{"formula": "CeCsSe2", "sg": "P63/mmc", "xc": "r2SCAN+rVV10 shifted to the HSE06 gap", "computed optical absorption onset relative to E_g [eV]": 0.04, "η_max of an ideal 0.5 μm thick solar cell (direct transitions only) [%]": 3.2}